DFT results

r2SCAN run on CdZn2Te3 (Cmc2_1) finished: formation energy from the elements = -0.55 eV atom⁻¹
rigid-ion Morse (force field) run on Ruddlesden-Popper Ba2SnO4, under +3% shear between [001] and [100] finished: elastic strain energy = 1.402 meV/atom, shear stress τ = 0.902 GPa
r2SCAN+rVV10 run on Zr3S4Se2 (P3m1) finished: calculated energy band gap = 0.86 eV
DSH run on 21R-SiC (R3m) finished: calculated minimum direct energy gap = 4.230 eV; vs measured: SiC (3C, F-43m): smallest direct gap 6.0 eV (298 K)
LDA run on Pb4SSe2Te (P2/m) finished: wavenumber of the lowest-lying optical phonon at the Brillouin zone centre (negative if imaginary) = -35.68 1/cm
r2SCAN+D3(BJ) run on In2TeSe (Cm) (remark: doubtful: it relaxed to a cell whose proportions differ from the given one's by over 8%; without LO-TO splitting) finished: top zone-centre optical mode = 208 1/cm
BEEF-vdW run on YNiRh (P-6m2) finished: Fermi velocity averaged over the Fermi surface = 1.815 10⁵ m/s, polycrystalline shear modulus in the Voigt-Reuss-Hill approximation = 40.18 GPa, isotropic Young's modulus in the Voigt–Reuss–Hill (VRH) scheme = 107.4 GPa, second-order elastic constant C11 = 199.4 GPa, second-order elastic constant C12 = 126.7 GPa, second-order elastic constant C13 = 65.56 GPa
HSE06 run on c-Zr3N4 (I-43d), +1% biaxial strain in the (110) plane finished: calculated energy band gap = 1.53 eV; vs measured: unstrained Zr3N4 (cubic (c-Zr3N4), I-43d): band gap 1.6 eV
r2SCAN run on PbGe2Si3N8 (R-3m) (remark: doubtful: two programs disagree under PBEsol) finished: formation energy from the elements = -0.23 eV atom⁻¹
PBEsol run on Rb3CuI2 (Immm), +0.5% equibiaxial strain in (001) (remark: without LO-TO splitting) finished: top zone-centre optical mode = 80 1/cm
HSE06 run on LaScNi2Sn2 (P-3m1), 2 GPa finished: calculated energy band gap = 0.00 eV
TM run on Ag2CdSnTe4 (I-42m) finished: mean atomic volume = 33.0 A^3/atom
r2SCAN run on Ta3Cr (Immm), lattice parameters set to V3Cr values finished: N(E) within ~0.2 eV of EF = 0.700 states/eV per atom, Fermi velocity averaged over the Fermi surface = 5.675 10⁵ m/s
HSE06 run on CrFePd8Au2 (Fmmm) (remark: not the ground state) finished: formation energy from the elements = -0.21 eV atom⁻¹
PET-OMat-S (machine-learned potential) run on Ta4MnCo (I422) finished: polycrystalline shear modulus in the Voigt-Reuss-Hill approximation = 54.21 GPa, isotropic Young's modulus in the Voigt–Reuss–Hill (VRH) scheme = 149.6 GPa, second-order elastic constant C11 = 284.8 GPa, second-order elastic constant C12 = 187.0 GPa, second-order elastic constant C13 = 170.7 GPa, second-order elastic constant C33 = 246.2 GPa
r2SCAN+D4 run on KNa2CdH5 (Immm) finished: wavenumber of the lowest-lying optical phonon at the Brillouin zone centre (negative if imaginary) = 68.04 1/cm, mean clamped-ion dielectric constant = 3.708, long-wavelength refractive index n∞ averaged over polarisation directions = 1.925
PET-OMAD-S (machine-learned potential) run on Zr3Ti2Zn (P4/mmm) finished: polycrystalline shear modulus in the Voigt-Reuss-Hill approximation = 27.17 GPa, isotropic Young's modulus in the Voigt–Reuss–Hill (VRH) scheme = 74.25 GPa, second-order elastic constant C11 = 127.8 GPa, second-order elastic constant C12 = 68.31 GPa, second-order elastic constant C13 = 84.63 GPa, second-order elastic constant C33 = 104.4 GPa
PBEsol run on KGeO3 (P4mm) finished: wavenumber of the lowest-lying optical phonon at the Brillouin zone centre (negative if imaginary) = 119.1 1/cm
r2SCAN run on Mo2SiGe3 (C2) finished: mean atomic volume = 14.8 A^3/atom
r2SCANh run on Ba2CuO2Br (R-3m) finished: calculated minimum direct energy gap = 3.474 eV
HSE06 run on LiRhSe2 (R3m) finished: calculated energy band gap = 1.65 eV
evGW0@r2SCAN run on Al2SnTe (I-42d) finished: calculated minimum direct energy gap = 1.799 eV
r2SCAN+D3(BJ) run on Ag2Bi2SeSF4 (Amm2) (remark: doubtful: it includes the strain energy of another functional's geometry) finished: AgBiSF2–AgBiSeF2 mixing energy (Cmcm endmembers as reference) = -1.393 meV/atom
PBEsol run on Sc2S3 (C2/c) finished: incompressibility = 65 GPa